Compound  Method  Result
cubic LaAlO₃(110)/tetragonal Ga₂AsP(100) [zincblende (110)] stack  r²SCAN+rVV10  separation work 1.64 J/m^2; shortest interatomic distance across the interface 1.95 angstrom; interface dipole potential -1.96 eV
Cmc21 Zn2PN3(100) on P4/mmm Ca3BN3(110)  r²SCAN+rVV10 with HSE06 band edges  valence band offset ΔE_v (positive if lower in Ca₃BN₃) -1.16 eV; conduction band offset ΔE_c (positive if lower in Ca₃BN₃) 1.76 eV
Ta3B4 on CdS(10-10)  DFT (r2SCAN)  energy per unit interface area 1.72 J/m^2
hexagonal Mg(0001)/tetragonal Hf₃Ge(110) stack  r²SCAN+rVV10  separation work 2.35 J/m^2; shortest interatomic distance across the interface 2.95 angstrom; work function difference (Mg minus Hf₃Ge) -0.10 eV